Simulation summary

α-cristobalite SiO2(101) with 4.9 Si-H per nm², etch step (*O)3SiH + HCl(g) → (*O)2SiHCl + *OH (HCl breaking the Si-O back bond), 1.63 nm² supercell by HSE06-D3(BJ)//r2SCAN+rVV10 with a ωB97M-V cluster correction (remark: not checked against measurements) → adsorption energy ΔE_ads of the unreacted species (more negative = more strongly bound) -0.26 eV, product energy relative to the separated reactants 0.70 eV